DFT results

Tm/Ga2AsSb(001) contact | r2SCAN with HSE06 band edges (remark: this method failed a lab check: a barrier's change between two contacts on one III–V crystal; this method failed a lab check: a barrier's change between two nitrides or other such compounds on Si or Ge; 4f levels left out) | electron injection barrier -0.173 eV | hole injection barrier 0.584 eV